Simulation summary

In2GaN2As (space group P3m1), (11-20) surface, 3.6 Å film; PET-MAD-S 1.6 (machine-learned potential); E_surf: 0.3 J/m^2
CuAl2-type Ta2Ni, (101) surface, 9.4 Å film; LDA; E_surf: 3.1 J/m^2
Ni2Cu3 (space group C2/m), (001) surface, 12.1 Å film; MEAM (force field); E_surf: 1.8 J/m^2
LuIn3 intermetallic (space group Pm-3m), (111) surface, 5.2 Å film; PBEsol; E_surf: 0.9 J/m^2
LiAsSe2 (space group Cc), (010) surface, 8.1 Å film; r2SCAN+D3(BJ) (remark: doubtful: it includes the strain energy of another functional's geometry); E_surf: 0.3 J/m^2
lithium (space group Im-3m), (110) surface, 12.1 Å film; r2SCAN; E_surf: 0.5 J/m^2
Pd2Pt4Ge3 (space group Amm2), (010) surface, 17.4 Å film; LDA; E_surf: 1.7 J/m^2
TaMo3N4 (space group P-3m1), (10-10) surface, 4.9 Å film; PBEsol; E_surf: 1.5 J/m^2
chalcopyrite copper gallium diselenide (space group I-42d), (110) surface, 5.9 Å film; r2SCAN (remark: doubtful: it includes the strain energy of another functional's geometry); E_surf: 0.4 J/m^2
Au2Ag intermetallic (space group Immm), (010) surface, 10.2 Å film; PET-OMat-S (machine-learned potential); E_surf: 0.8 J/m^2
titanium nitride, (001) surface, 12.7 Å film; PBEsol (remark: doubtful: it includes the strain energy of another functional's geometry); E_surf: 1.5 J/m^2
zinc-blende BP (space group F-43m), (110) surface, 4.8 Å film; PBEsol; E_surf: 2.2 J/m^2
AgCu2Sn (space group Cmcm), (001) surface, 8.8 Å film; PET-OMAD-S (machine-learned potential); E_surf: 0.9 J/m^2
Mg2PBr (space group R3m), (11-20) surface, 8.5 Å film; PBE; E_surf: 0.3 J/m^2
InAl2BP4 (space group P3m1), (11-20) surface, 7.5 Å film; r2SCAN; E_surf: 0.5 J/m^2
NiCu5 intermetallic (space group C2/m), (010) surface, 3.6 Å film; EAM (force field); E_surf: 1.6 J/m^2
α-lithium iodate, (10-10) surface, 14.0 Å film; MACE-MPA-0 (machine-learned potential); E_surf: 0.4 J/m^2
CsCl-type ruthenium aluminide, (110) surface, 10.5 Å film; PBE (remark: doubtful: it includes the strain energy of another functional's geometry); E_surf: 2.2 J/m^2
B1 lead telluride, (001) surface, 9.7 Å film; rev-vdW-DF2 (remark: doubtful: it includes the strain energy of another functional's geometry); E_surf: 0.4 J/m^2
Cu2InAlO4 (copper indium aluminum oxide) (space group P-3m1), (10-10) surface, 8.0 Å film; r2SCAN; E_surf: 0.7 J/m^2
BaCaF4 (space group R-3m), (11-20) surface, 4.1 Å film; PW91 (remark: doubtful: it includes the strain energy of another functional's geometry); E_surf: 0.3 J/m^2
aluminum selenide (space group Cc), (010) surface, 13.4 Å film; r2SCAN; E_surf: 0.5 J/m^2
ruthenium (space group Fm-3m), (001) surface, 15.2 Å film; LDA (remark: doubtful: it includes the strain energy of another functional's geometry); E_surf: 3.5 J/m^2
Ru3Rh intermetallic (space group Pmmn), (010) surface, 4.3 Å film; PBE; E_surf: 2.4 J/m^2
bismuth selenochloride (space group Pnma), (001) surface, 7.5 Å film; PET-OMat-S (machine-learned potential); E_surf: 0.1 J/m^2
In2GaAlSb4 (indium gallium aluminum antimonide) (space group Cm), (010) surface, 11.4 Å film; PET-OMAD-S+D3(BJ) (machine-learned potential); E_surf: 0.7 J/m^2
HgZnTe2 (mercury zinc telluride) (space group P3m1), (11-20) surface, 6.8 Å film; SevenNet-l3i5 (machine-learned potential); E_surf: 0.1 J/m^2
Co2PdNi intermetallic (space group R-3m), (11-20) surface, 3.8 Å film; MACE-MPA-0 (machine-learned potential); E_surf: 2.1 J/m^2
FePt (space group R-3m), (11-20) surface, 6.7 Å film; PBEsol; E_surf: 2.3 J/m^2
SrCu2Ga (space group R-3m), (11-20) surface, 4.2 Å film; r2SCAN (remark: doubtful: it includes the strain energy of another functional's geometry); E_surf: 1.0 J/m^2
quartz-type germanium dioxide, (0001) surface, 7.6 Å film; PBEsol; E_surf: 0.9 J/m^2
B2 MgAu, (110) surface, 11.5 Å film; PET-OMAD-S (machine-learned potential); E_surf: 0.9 J/m^2